PBEsol on HSE06 geometries gives a carbon–silicon divacancy in 4H-silicon carbide (4H phase, 0 charge state, spin-1 state, on the Si h site and the C k site, near-Cs symmetry) (remark: the ground state is unsure) a net unpaired spin on all carbon atoms combined of 1.80 electrons and a net unpaired spin on all silicon atoms combined of 0.20 electrons.